Computed values

bare W(110), surface W atom (bonded to 10 W, and to N and C of the adsorbate; 0.1 Å above the adsorbate-free surface's top heavy atom) beside reacted SiH2(NEt2)2 (split into C8H21N2Si (on W) and H (on W)), coverage 0.67 per nm² / r²SCAN on r²SCAN+rVV10 geometries (remark: other products may be lower) / Bader charge of W (ground state): 0.38 e / Bader charge of W (with the core hole, counting its charge): -0.22 e